Calculated properties

NbTaK2O6 (Cm, No. 8), Zr atom occupying a Nb lattice site, 1 out of 4 | PET-OMat-S+D3(BJ) (machine-learned potential) | ΔE_sub -0.95 eV
BiAg3Au4 (Pmma, No. 51), Cd atom occupying an Au lattice site (site 1 of 2), 1 out of 16 | r2SCAN+SOC (remark: doubtful: it includes the strain energy of another functional's geometry) | ΔE_sub -0.28 eV
Pt2Y3Si3 (Cmcm, No. 63), As atom occupying a Si lattice site (9-fold site), 1 out of 18 | HSE | ΔE_sub -0.74 eV
SrLaNiO4 (Cmcm), Zr substituting for La, 1 in 4 | HSE (remark: doubtful: the cell isn't fully relaxed) | ΔE_sub -3.49 eV